First-principles data

Task: estimate the r²SCAN+rVV10 result for a neutral O interstitial in Al (Fm-3m) (27-atom cell) (remark: doubtful: the k-mesh, or the interpolation on it, may be too coarse).
Answer: density of states within about 0.4 eV of the Fermi energy 0.345 states/eV per atom

Q: What does r²SCAN+rVV10 give for a neutral Cr vacancy (site 1 of 2) in Ag2Cr3TaS8 (P2/m) (28-atom cell, from the pure elements) (remark: not the ground state; doubtful: it includes the strain energy of another functional's geometry)?
A: The E_form is 4.7 eV.

Q: What does hybrid DFT (HSE06) give for a (100)-oriented surface of NbAs2 (niobium arsenide) (#12) (film thickness 4.1 Å)?
A: The work function is 5.1 eV.

Q: What does DFT (r2SCAN) give for neutral V_Th in β-ThSi2 (Si-rich environment, 24 atoms per supercell)?
A: The E_form is 2.2 eV.